* FeCo3Ni3 (Cm): HISS computed band gap 0.00 eV